According to r²SCAN+U, orthorhombic V6O13 in Fmmm has an average Bader volume of V of 6.9 Å3 and an average Bader volume of O of 13.2 Å3.